{"compound": "In3Al2P4As", "space_group": "R3m, rhombohedral", "method": "GFN1-xTB (tight binding)", "lowest optical phonon frequency at Γ (imaginary shown as negative) [1/cm]": 27.77}
{"compound": "Pb2SnSe2Te", "space_group": "P-3m1", "method": "r2SCAN meta-GGA", "lowest optical phonon frequency at Γ (imaginary shown as negative) [1/cm]": -37.15}
{"compound": "SrIn2I4", "space_group": "C2/m", "system": "-1.6% biaxial strain in the (010) plane", "method": "r²SCAN+rVV10", "lowest optical phonon frequency at Γ (imaginary shown as negative) [1/cm]": 25.54}
{"compound": "AsSeBr", "space_group": "P3m1, trigonal", "method": "rev-vdW-DF2", "lowest optical phonon frequency at Γ (imaginary shown as negative) [1/cm]": 86.75, "orientation-averaged phonon thermal conductivity at room temperature [W/m·K]": 3.612, "κ_L (⊥ c, 300 K) [W/m·K]": 4.878, "direction-averaged lattice contribution to the thermal conductivity at room temperature with every element isotopically pure [W/m·K]": 3.638}
{"compound": "Heusler TiRu2Sn", "space_group": "Fm-3m", "method": "optPBE-vdW", "lowest optical phonon frequency at Γ (imaginary shown as negative) [1/cm]": 200.0}
{"compound": "Cu4Hg2SiGeS8", "space_group": "Pm", "method": "CHGNet 0.3.0 (machine-learned potential)", "lowest optical phonon frequency at Γ (imaginary shown as negative) [1/cm]": 19.77}
{"compound": "Sr2Ca2Bi2S", "space_group": "I4/mmm", "system": "-4.5% uniaxial strain along [001], other dimensions held", "method": "HSE06 hybrid DFT", "lowest optical phonon frequency at Γ (imaginary shown as negative) [1/cm]": 40.63}
{"compound": "Sn3SeS5", "space_group": "P3m1, trigonal", "system": "+1.5% biaxial strain in the (0001) plane", "method": "PET-MAD-S 1.6+D3(BJ) (machine-learned potential)", "lowest optical phonon frequency at Γ (imaginary shown as negative) [1/cm]": 23.75}
{"compound": "CaAg2Ge2", "space_group": "I4/mmm, tetragonal", "system": "+2% uniaxial strain along [110], other dimensions held", "method": "r2SCAN meta-GGA", "lowest optical phonon frequency at Γ (imaginary shown as negative) [1/cm]": 57.68}
{"compound": "Hg3SSe2", "space_group": "P3m1", "method": "PET-MAD-S 1.6 (machine-learned potential)", "lowest optical phonon frequency at Γ (imaginary shown as negative) [1/cm]": 16.78}
{"compound": "Nb5VMo2", "space_group": "C2, monoclinic", "system": "-3% uniaxial strain along [100]", "method": "r2SCAN meta-GGA", "lowest optical phonon frequency at Γ (imaginary shown as negative) [1/cm]": 152.7}
{"compound": "LaAgBi2", "space_group": "P4/nmm, tetragonal", "method": "DFT (PBEsol)", "lowest optical phonon frequency at Γ (imaginary shown as negative) [1/cm]": 39.76}
{"compound": "NiSi2 (nickel disilicide)", "space_group": "Pnnm, orthorhombic", "system": "on the lattice of PtSi2", "method": "DFT (PBEsol)", "lowest optical phonon frequency at Γ (imaginary shown as negative) [1/cm]": 81.08}
{"compound": "Ga2B2P3Sb", "space_group": "R3m, rhombohedral", "method": "r2SCAN meta-GGA", "lowest optical phonon frequency at Γ (imaginary shown as negative) [1/cm]": 72.30}
{"compound": "CuAuIn2", "space_group": "P4/mmm, tetragonal", "system": "at 10 GPa", "method": "HSE06 hybrid DFT", "lowest optical phonon frequency at Γ (imaginary shown as negative) [1/cm]": 71.08}
{"compound": "Ga2Te5 (digallium pentatelluride)", "space_group": "I4/m, tetragonal", "system": "+2.25% uniaxial strain along [100], other dimensions held", "method": "HSE06 hybrid DFT", "lowest optical phonon frequency at Γ (imaginary shown as negative) [1/cm]": 63.17}
{"compound": "PdSeO4", "space_group": "C2/c", "method": "DFT (PBEsol)", "lowest optical phonon frequency at Γ (imaginary shown as negative) [1/cm]": 94.66, "mean electronic dielectric constant ε_∞": 4.684, "mean long-wavelength refractive index": 2.164}
{"compound": "SiH3Cl", "space_group": "Pmn21", "method": "PET-MAD-S 1.6+D3(BJ) (machine-learned potential)", "lowest optical phonon frequency at Γ (imaginary shown as negative) [1/cm]": 57.74}
{"compound": "InAsS", "space_group": "P21/m, monoclinic", "method": "DFT-LDA", "lowest optical phonon frequency at Γ (imaginary shown as negative) [1/cm]": 34.11}
{"compound": "1T-palladium diselenide", "space_group": "P-3m1, trigonal", "method": "rVV10", "lowest optical phonon frequency at Γ (imaginary shown as negative) [1/cm]": 107.5}
{"compound": "ZrAuF6", "space_group": "P-1", "method": "rVV10", "lowest optical phonon frequency at Γ (imaginary shown as negative) [1/cm]": 23.12}
{"compound": "MgCd3SeTe3", "space_group": "R3m", "method": "PET-MAD-S 1.6 (machine-learned potential)", "lowest optical phonon frequency at Γ (imaginary shown as negative) [1/cm]": 23.16}
{"compound": "PbZn4S4Te", "space_group": "R3m, rhombohedral", "system": "on the lattice of CdZn4S4Te", "method": "PET-MAD-S 1.6 (machine-learned potential)", "lowest optical phonon frequency at Γ (imaginary shown as negative) [1/cm]": -32.96}
{"compound": "CoPdPt2N", "space_group": "P4/mmm, tetragonal", "system": "on the lattice of CoPdNi2N", "method": "DFT (PBEsol)", "lowest optical phonon frequency at Γ (imaginary shown as negative) [1/cm]": -235.9}